DFT results

formula & space group & system & theory & remark & result \\
\hline
MoWO6 & - & freestanding sheet, biaxial in-plane strain ε = -0.8% & LDA & - & harmonic average of the effective mass of holes over crystal directions 1.188 m₀ \\
Ag4Ge2S4TeSe & Cm & +2% (001) biaxial strain & PBEsol & doubtful: the gap is so narrow that the bands may be inverted & harmonic average of the effective mass of holes over crystal directions 0.146 m₀ \\
InSiTe3 & - & freestanding sheet, biaxial in-plane strain ε = +1.5% & GLLB-SC & - & harmonic average of the effective mass of holes over crystal directions 0.387 m₀ \\
CS14 & R-3m & - & r2SCAN+D3(BJ) & - & harmonic average of the effective mass of holes over crystal directions 2.545 m₀; median photon energy of the optical transitions 5.697 eV \\
Hf2GeSiO8 & P-4m2 & +0.5% biaxial strain in the (001) plane & mBJ & - & harmonic average of the effective mass of holes over crystal directions 3.140 m₀ \\
C6H20Cl2N2O10 & C2/c & - & rVV10 & doubtful & harmonic average of the effective mass of holes over crystal directions 8.709 m₀ \\
Zn5MgTe6 & P3m1 & - & GLLB-SC & - & harmonic average of the effective mass of holes over crystal directions 0.290 m₀ \\
AsFCl2 & Cm & - & optB88-vdW & - & harmonic average of the effective mass of holes over crystal directions 1.726 m₀ \\
C13H10N4Te5 & C2 & - & r2SCAN+D3(BJ) & - & harmonic average of the effective mass of holes over crystal directions 1.214 m₀ \\
C24H16 & P2_1 & under an applied pressure of 8 GPa & r2SCAN+D3(BJ) & doubtful: the cell isn't fully relaxed & harmonic average of the effective mass of holes over crystal directions 0.966 m₀ \\
NaBrF2 & R-3m & under an applied pressure of 5 GPa & r²SCAN & - & harmonic average of the effective mass of holes over crystal directions 1.010 m₀ \\
Pb5Mg2S5Se2 & Cm & uniaxial strain ∥ [010]: -2% & PBEsol & doubtful: the gap is so narrow that the bands may be inverted & harmonic average of the effective mass of holes over crystal directions 0.270 m₀ \\
C18H10Cl2Sb2 & P2_1/c & - & r2SCAN+D3(BJ) & - & harmonic average of the effective mass of holes over crystal directions 2.499 m₀ \\
K2CO3 & P21/m & on the lattice of Ag2CO3 & r²SCAN & doubtful & harmonic average of the effective mass of holes over crystal directions 2.917 m₀ \\
C31H19N3 & Cc & -1.5% biaxial strain in the (001) plane & rVV10 & - & harmonic average of the effective mass of holes over crystal directions 3.854 m₀; elastic strain energy 0.110 meV atom⁻¹; average of the two in-plane principal stresses (tension taken as positive) -0.154 GPa \\
AgBaPTe4 & I-4 & - & BLYP & - & harmonic average of the effective mass of holes over crystal directions 0.485 m₀ \\